{"formula": "CH₂CH(C)C(CCH)CHC(a) → CH₂CHC(CCH)CHC(a) + C(a) on the ruthenium (10-15) surface", "xc": "rev-vdW-DF2", "remark": "not checked against measurements", "energy change of the surface reaction, each species adsorbed on its own [eV]": -1.02}
{"formula": "gas-phase reaction LaCp2(OSiMe3) → LaCp2 + OSiMe3", "xc": "a collision-limit estimate on ωB97M-V//PBE0-D3(BJ)", "remark": "not checked against measurements", "upper-bound log10 k(p→∞) at 200 °C, with k in s⁻¹": -43.2, "upper-bound log10 k(p→∞) at 300 °C, with k in s⁻¹": -32.4, "upper-bound log10 k(p→∞) at 400 °C, with k in s⁻¹": -24.9}
{"formula": "vapor-phase abstraction reaction of SiH₂(CH₃)₂ with bromine atoms producing SiH(CH₃)₂ and HBr", "xc": "collision-limit rate theory on PW6B95-D3(BJ)//ωB97X-D3(BJ)", "remark": "no saddle was found, and the real rate may be far lower", "log10 of an upper bound on the high-pressure-limit rate coefficient in cm³ molecule⁻¹ s⁻¹ at 100 °C": -11.1, "log10 of an upper bound on the high-pressure-limit rate coefficient in cm³ molecule⁻¹ s⁻¹ at 200 °C": -10.3, "log10 of an upper bound on the high-pressure-limit rate coefficient in cm³ molecule⁻¹ s⁻¹ at 300 °C": -9.9, "log10 of an upper bound on the high-pressure-limit rate coefficient in cm³ molecule⁻¹ s⁻¹ at 400 °C": -9.7}
{"formula": "clean alpha-phase MoO₃(010) substrate after MoO₂Cl₂ adsorption", "case": "associative (non-dissociative) adsorption at 0.77 nm⁻²", "xc": "rev-vdW-DF2//r2SCAN+rVV10", "remark": "not checked against measurements", "adsorption energy (negative if bound) [eV]": -0.34}
{"formula": "orthorhombic Na₃Cu₄S₄", "sg": "Pbam", "case": "r2SCAN-relaxed structure, c < a < b", "xc": "LAK", "Sharvin conductance per unit area through the (001) plane [×10¹⁵ S/m²]": 0.343, "Sharvin conductance per unit area through the (100) plane [×10¹⁵ S/m²]": 0.0276, "Sharvin conductance per unit area through the (010) plane [×10¹⁵ S/m²]": 0.0204, "Sharvin conductance per unit area through the (110) plane [×10¹⁵ S/m²]": 0.0267, "Sharvin conductance per unit area through the (101) plane [×10¹⁵ S/m²]": 0.306, "Sharvin conductance per unit area through the (011) plane [×10¹⁵ S/m²]": 0.333}
{"formula": "wurtzite AlN with 16.7% Sc on the cation sublattice, the Sc atoms filling neighboring basal planes in turn", "case": "Al₄₀Sc₈N₄₈ supercell, cell shape and volume relaxed to zero stress", "xc": "r²SCAN", "remark": "the same calculation in r2SCAN+rVV10 missed its lab check", "εxx^∞ (x ⊥ c)": 4.64, "ε∞ parallel to c": 4.71}
{"formula": "the gas-phase dissociative ionization e⁻ + MeNHNH2 → N2H3 + CH3⁺ + 2 e⁻", "case": "parent molecule: methylhydrazine", "xc": "B2GP-PLYP-D3(BJ)//ωB97X-D3(BJ)", "remark": "this method's mean absolute error is over its lab check's limit", "thermodynamic energy threshold E_thr at 0 K [eV]": 12.43}
{"formula": "non-crystalline SiO₂ with 4.1 surface OH groups per square nanometer", "case": "reaction O-H* + HfCpCl3 → O-Hf(C5H5)Cl2* + HCl (HfCpCl3 = trichloro(cyclopentadienyl)hafnium) at a full inhibitor layer of bis(dimethylamino)dimethylsilane (bound by SiMe2(NMe2)2 + H* → SiC4H12N* + C2H7N; 2.1 per nm²), supercell area 1.45 nm², p_gas = 10 Pa", "xc": "transition-state theory on rev-vdW-DF2//r2SCAN+rVV10", "remark": "not checked against measurements; one patch of a glass that a learned potential made; the slab has a lower form; with estimated vibrations", "Arrhenius activation energy Ea with the adsorbed state as initial state, T = 250 °C [eV]": 1.09, "log10(k/s⁻¹) from the adsorbed state at 250 °C": 0.8, "log10(k_−1/s⁻¹) for the reverse step at 250 °C": 11.0, "log10 of the reaction probability per impingement at T = 250 °C": -11.2}